First-principles data

At the PBEsol level, In3ScO6 (space group R32) shows a calculated bandgap of 2.2 eV.

According to PET-MAD-S 1.6 (machine-learned potential), the lead tin selenide PbSn4Se5 (space group #139) (ε_biax = +2.4% in the (001) plane, all other strains zero) has a strain energy per atom of 12.43 meV/atom and an average in-plane stress (tensile positive) of 2.735 GPa.